Computed values

[r²SCAN+rVV10] amorphous-phase ZrO₂, reaction Zr-O + H2S → Zr-SH + H-O of one molecule with one Zr-O bond, at one 2.23 Å bond picked for a low transition state, with the attacked Zr bonded to 6 O, and the leaving O to 4 Zr at angles of 96°, 100° and 121° to the bond, with the molecule beside it, before it reacts (remark: a learned potential made the glass; other bonds change too): Bader atomic charge Q of the attacked zirconium centre = 2.64 e, leaving O Bader charge = -1.36 e, Bader charge of the molecule-derived S = 0.08 e, AIM charge on the hydrogen atom being transferred = -0.08 e